When ordered Mg0.5Cd0.5Cl (R-3m) is calculated with HSE06 hybrid DFT (remark: doubtful: the gap is so narrow that the bands may be crossed or inverted), the theoretical Eg (direct) is 1.089 eV. We ran RS-DDH on Mg5PbSSe5 (R3) and found that its theoretical Eg (direct) is 3.155 eV. We ran RS-DDH on Ge2S3H2 (R-3) (at 1.5 GPa) and found that its theoretical Eg (direct) is 3.952 eV. We ran r2SCAN meta-GGA on LuSc3O6 (R-3) and found that its theoretical Eg (direct) is 4.518 eV. When CSe2 (Cmce) (at 6 GPa) is calculated with DD-r2SCANH, the theoretical Eg (direct) is 1.852 eV. As measured, AgInS2 (chalcopyrite, I-42d) at ambient pressure has a band gap of 1.9 eV (direct, at unspecified low temperature, electroreflectance). We ran HSE06 hybrid DFT on AgInS2 (R-3m) (at 4 GPa) and found that its theoretical Eg (direct) is 0.912 eV. We ran DFT (PBEsol) on ordered Hf0.25Ti0.75O2 (Cm) and found that its theoretical Eg (direct) is 2.587 eV. When Ba2CdF6 (I4/mmm) (on the lattice of Ba2MgF6) is calculated with r2SCAN meta-GGA, the theoretical Eg (direct) is 6.262 eV. We ran HSE06 hybrid DFT on MgAu2SnS4 (P-42m) and found that its theoretical Eg (direct) is 0.666 eV and its mh* (harmonic average over directions) is 0.292 m₀. We ran HSE06 hybrid DFT on BaAgSbO4 (P-42c) and found that its theoretical Eg (direct) is 3.051 eV and its median of the energy distribution of optical transitions is 9.754 eV. When ScZnGaO4 (R3m) is calculated with r2SCAN meta-GGA, the theoretical Eg (direct) is 2.886 eV. We ran HSE06 hybrid DFT on MgAgAlSe3 (Cm) (-2% uniaxial strain along [010]) and found that its theoretical Eg (direct) is 1.917 eV, its mh* (harmonic average over directions) is 0.856 m₀, its strain-induced change in total energy is 1.816 meV atom⁻¹ and its stress along the uniaxial loading direction (positive for tension) is -1.158 GPa.